Simulation summary

compound & system & theory & remark & segregation energy from its most stable site in bulk W (negative if bound) (mean per solute atom) [eV] \\
\hline
S solute at an asymmetric Σ75 (3 -4 0)/(2 -11 10) boundary (θ = 52.2°) in BCC W & lowest arrangement found, 2.66 solute atoms per nm² & RPBE & not checked against measurements & -3.10 \\